First-principles data

Crystal  Symmetry  System  Method  Remark  E_f [eV]
Sr2Ni2SiGe  Pmm2  neutral Ge vacancy, 24-atom cell, from the pure elements  r²SCAN  doubtful: it includes the strain energy of another functional's geometry  2.10
Mo1 Se4 W1  P-3m1, no. 164  neutral H at an interstitial site (H(i)), 36-atom host supercell, chemical potentials taken from the elemental phases  optB86b-vdW  doubtful: it includes the strain energy of another functional's geometry  1.16
galena (PbS)  Fm-3m, no. 225  neutral Pb antisite on the S site (Pb(S)), supercell of 54 atoms, under sulfur-rich conditions  PET-OMat-S (machine-learned potential)  -  4.22
Al1 N2 Sc1  P3m1, no. 156  neutral Sc antisite on the Al site (Sc(Al)), 36-atom host supercell, chemical potentials taken from the elemental phases  PBEsol  -  -1.01
Cd2 Hg1 Te6 Zn3  P3m1, no. 156  neutral Cd vacancy (V(Cd)) (site 2 of 2), 36-atom host supercell, chemical potentials taken from the elemental phases  LDA  doubtful: it includes the strain energy of another functional's geometry  2.01
C6 Ge1 Si6 Sn1  Cm, no. 8  neutral Si vacancy (V(Si)) (site 3 of 6), 42-atom host supercell, chemical potentials taken from the elemental phases  PET-MAD-S 1.6 (machine-learned potential)  -  7.20
Cd1 P2 S6 Zn1  C2, no. 5  neutral S self-interstitial (S(i)), 30-atom host supercell, chemical potentials taken from the elemental phases  PBE+D3(BJ)  -  1.67
O4 Sb2 Zn1  P42/mbc, no. 135  neutral Li at an interstitial site (Li(i)), 28-atom host supercell, chemical potentials taken from the elemental phases  PBE  -  0.11
Ag1 Au2  Immm, no. 71  neutral Ag self-interstitial (Ag(i)), supercell of 27 atoms, under silver-rich conditions  SevenNet-0 (machine-learned potential)  -  3.78
B1 W2  I4/mcm, no. 140  neutral W vacancy (V(W)), supercell of 24 atoms, under boron-rich conditions  SevenNet-l3i5 (machine-learned potential)  -  1.83
TaNb3P4  Pm  neutral Nb vacancy (site 2 of 3), 32-atom cell, from the pure elements  PET-OMat-S (machine-learned potential)  -  2.49
Al1 Ga1 N2  Cm, no. 8  neutral Ga antisite on the Al site (Ga(Al)) (site 1 of 3), 24-atom host supercell, chemical potentials taken from the elemental phases  PBE  doubtful: it includes the strain energy of another functional's geometry  2.09